Computed values

When an O atom (bonded to 3 Ga and 1 Zn; to 2 Ga and 1 Zn without the defect; 2.42 Å from the defect) at an O vacancy holding one H (charge -1; as H on metal; the missing O was bonded to 2 Ga and 1 Zn; nearest metals Ga at 1.6 Å, Ga at 1.6 Å, Zn at 2.3 Å, Ga at 2.9 Å and Ga at 3.1 Å) in Ga-Zn-O in the amorphous phase (Ga:Zn at. ratio 5:1) is calculated with HSE06 on r2SCAN geometries (remark: such values missed their lab check; a learned potential made the glass; metals trap two of the electrons), the quadrupole coupling C_Q of ¹⁷O is 3.86 MHz.

When an O atom (bonded to 1 In and 2 Ga; 3.86 Å from the defect) at an O vacancy with one H 2.8 Å away (charge -1; as H on metal; the missing O was bonded to 2 Ga and 2 Zn; the metals nearest to the vacant site are Ga at 1.5 Å, Ga at 1.6 Å, Zn at 2.5 Å, Zn at 2.8 Å and Ga at 3.6 Å) in low-density non-crystalline InGaZnO4 (mass density 5.24 g/cm³) is calculated with HSE06 on r2SCAN geometries (remark: such values missed their lab check; a learned potential made the glass; metals trap two of the electrons, and in HSE06 such forms are almost never as stable as charge +1), the quadrupole coupling C_Q of ¹⁷O is 5.08 MHz.

We ran r2SCAN on an O atom (bonded to 4 In; 2.98 Å from the defect) at interstitial H (charge -1; as a hydroxyl; nearest metals In at 2.6 Å, In at 2.6 Å, In at 2.7 Å, In at 2.7 Å and In at 3.1 Å) in In-Ga-O in the amorphous phase (In:Ga at. ratio 3:1) (remark: such values missed their lab check; a learned potential made the glass; metals trap two of the electrons, and in HSE06 such forms are almost never as stable as charge +1; includes a lasting rearrangement of the glass) and found that its quadrupole coupling C_Q of ¹⁷O is 1.91 MHz and its field-gradient asymmetry η is 0.59.

We ran LAK on r2SCAN geometries on an O atom (bonded to 1 In and 2 Ga; 2.65 Å from the defect) at an O vacancy holding one H (charge -1; as H on metal; the missing O was bonded to 1 In and 2 Ga; nearest metals Ga at 1.7 Å, In at 1.8 Å, Ga at 2.1 Å, Ga at 3.0 Å and Ga at 3.5 Å) in amorphous multicomponent oxide with In, Ga and Zn cations in a mole ratio of 2:3:1 (remark: such values missed their lab check; a learned potential made the glass; the structure isn't a minimum in HSE06; metals trap two of the electrons, and in HSE06 such forms are almost never as stable as charge +1; includes a lasting rearrangement of the glass) and found that its quadrupole coupling C_Q of ¹⁷O is 4.76 MHz.

When an O atom (bonded to 2 In and 1 Ga; 3.35 Å from the defect) at an O vacancy with one H 2.0 Å away (charge -1; as H on metal; the missing O was bonded to 1 In and 2 Ga; the metals nearest to the vacant site are Ga at 1.5 Å, In at 1.6 Å, Ga at 2.3 Å, Ga at 3.3 Å and Zn at 3.6 Å) in amorphous multicomponent oxide with In, Ga and Zn cations in a mole ratio of 1:4:1 is calculated with r2SCAN (remark: such values missed their lab check; a learned potential made the glass; metals trap two of the electrons, and in HSE06 such forms are almost never as stable as charge +1), the quadrupole coupling C_Q of ¹⁷O is 5.67 MHz and the field-gradient asymmetry η is 0.60.

We ran HSE06 on r2SCAN geometries on an O atom (bonded to 1 Ga and 2 Zn; to 1 In, 1 Ga and 2 Zn without the defect; 3.07 Å from the defect) at two interstitial H from a split H2 (charge 0; as one H on metal and a hydroxyl; the metals nearest to either H are Zn at 1.7 Å, Zn at 1.8 Å, Zn at 2.2 Å, In at 2.6 Å and In at 2.8 Å) in amorphous multicomponent oxide with In, Ga and Zn cations in a mole ratio of 2:1:3 (remark: such values missed their lab check; a learned potential made the glass) and found that its quadrupole coupling C_Q of ¹⁷O is 2.02 MHz.

When an O atom (bonded to 2 In and 2 Ga; 2.95 Å from the defect) at interstitial H (charge +1; as a hydroxyl; nearest metals Ga at 2.4 Å, Ga at 2.6 Å, Ga at 2.7 Å, In at 2.8 Å and In at 2.9 Å) in In-Ga-O in the amorphous phase (In:Ga at. ratio 1:5) is calculated with LAK on r2SCAN geometries (remark: such values missed their lab check; a learned potential made the glass; the sign means little, as η is near 1), the quadrupole coupling C_Q of ¹⁷O is -1.93 MHz.

We ran HSE06 on r2SCAN geometries on an O atom (bonded to 4 In; 3.73 Å from the defect) at an O vacancy (charge +2; the missing O was bonded to 3 In; nearest metals In at 2.3 Å, In at 2.3 Å, In at 2.6 Å, In at 3.0 Å and In at 3.5 Å) in In2O3 in the amorphous state (remark: such values missed their lab check; a learned potential made the glass; includes a lasting rearrangement of the glass) and found that its quadrupole coupling C_Q of ¹⁷O is -1.98 MHz.

We ran LAK on r2SCAN geometries on an O atom (bonded to 2 Ga and 1 Zn; 3.63 Å from the defect) at interstitial H (charge -1; as a hydroxyl; nearest metals Ga at 2.4 Å, Zn at 2.4 Å, Zn at 2.5 Å, Ga at 3.0 Å and Ga at 3.4 Å) in Ga-Zn-O in the amorphous phase (Ga:Zn at. ratio 2:1) (remark: such values missed their lab check; a learned potential made the glass; metals trap two of the electrons; includes a lasting rearrangement of the glass) and found that its quadrupole coupling C_Q of ¹⁷O is 4.94 MHz.

We ran LAK on r2SCAN geometries on an O atom (bonded to 4 Zn; 2.68 Å from the defect) at an O vacancy holding two H (charge 0; as two H on metals; the missing O was bonded to 1 Ga and 3 Zn; nearest metals Ga at 1.7 Å, Zn at 2.2 Å, Zn at 2.4 Å, Zn at 2.5 Å and Zn at 3.3 Å) in Ga-Zn-O in the amorphous phase (Ga:Zn at. ratio 1:2) (remark: such values missed their lab check; a learned potential made the glass; includes a lasting rearrangement of the glass) and found that its quadrupole coupling C_Q of ¹⁷O is 2.80 MHz.

When an O atom (bonded to 1 In and 3 Zn; 3.33 Å from the defect) at interstitial H (charge -1; as H on metal; nearest metals Zn at 1.7 Å, Zn at 1.7 Å, Zn at 2.9 Å, Zn at 3.1 Å and Zn at 3.2 Å) in In-Zn-O in the amorphous phase (In:Zn at. ratio 1:5) is calculated with r2SCAN (remark: such values missed their lab check; a learned potential made the glass; usually not the lowest form at this charge), the quadrupole coupling C_Q of ¹⁷O is 4.56 MHz and the field-gradient asymmetry η is 0.58.

We ran HSE06 on r2SCAN geometries on an O atom (bonded to 2 Ga and 1 Zn at 1.83 to 1.95 Å) in amorphous multicomponent oxide with In, Ga and Zn cations in a mole ratio of 1:2:1 (defect-free quenched configuration #8) (remark: such values missed their lab check; a learned potential made the glass) and found that its quadrupole coupling C_Q of ¹⁷O is 4.96 MHz.

We ran HSE06 on r2SCAN geometries on an O atom (bonded to 2 Ga and 1 Zn; 2.75 Å from the defect) at interstitial H (charge +1; as a hydroxyl; nearest metals Zn at 2.2 Å, Ga at 2.3 Å, Zn at 2.4 Å, Zn at 2.6 Å and Ga at 2.6 Å) in Ga-Zn-O in the amorphous phase (Ga:Zn at. ratio 1:1) (remark: such values missed their lab check; a learned potential made the glass) and found that its quadrupole coupling C_Q of ¹⁷O is 5.28 MHz.

We ran r2SCAN on an O atom (bonded to 3 In; to 4 In without the defect; 1.90 Å from the defect) at interstitial H (charge -1; as a hydroxyl; nearest metals In at 2.4 Å, In at 2.7 Å, In at 2.7 Å, In at 3.0 Å and Ga at 3.2 Å) in amorphous In-Ga-Zn oxide (In:Ga:Zn = 3:1:1) (remark: such values missed their lab check; a learned potential made the glass; the structure isn't a minimum in HSE06; it may ionize in a larger cell; metals trap two of the electrons, and in HSE06 such forms are almost never as stable as charge +1) and found that its quadrupole coupling C_Q of ¹⁷O is -1.37 MHz and its field-gradient asymmetry η is 0.15.

When an O atom (bonded to 3 In; 3.47 Å from the defect) at interstitial H (charge -1; as a hydroxyl; nearest metals Ga at 2.3 Å, Ga at 2.5 Å, In at 2.6 Å, In at 3.1 Å and In at 3.2 Å) in amorphous multicomponent oxide with In, Ga and Zn cations in a mole ratio of 3:2:1 is calculated with LAK on r2SCAN geometries (remark: such values missed their lab check; a learned potential made the glass; metals trap two of the electrons, and in HSE06 such forms are almost never as stable as charge +1; includes a lasting rearrangement of the glass), the quadrupole coupling C_Q of ¹⁷O is 5.16 MHz.

We ran r2SCAN on an O atom (bonded to 4 In; 2.50 Å from the defect) at an O vacancy (charge +2; the missing O was bonded to 4 In; nearest metals In at 2.1 Å, In at 2.2 Å, In at 2.5 Å, In at 2.7 Å and In at 3.0 Å) in amorphous In-Ga-Zn oxide (In:Ga:Zn = 10:1:1) (remark: such values missed their lab check; a learned potential made the glass; includes a lasting rearrangement of the glass) and found that its quadrupole coupling C_Q of ¹⁷O is -0.99 MHz and its field-gradient asymmetry η is 0.84.